DFT results

## WSn₂Se₄Te₂ [P3m1]
r2SCAN+rVV10 results
density: 6.913 g/cm³
mean distance to the nearest neighbour: 2.747 Å
lattice constant a: 3.696 Å
lattice constant c: 20.14 Å
mean distance from the W site to its 6 nearest neighbours: 2.757 Å